1. clean ruthenium (0001) surface, reaction Me* → CH2* + H* (ligand's decomposition on a metal; following CH4 → Me* + H), 1.01 nm² cell: r2SCAN+rVV10 Bader charge of the reacting C atom at the transition state -0.46 e, Bader charge of the reacting H atom at the transition state -0.05 e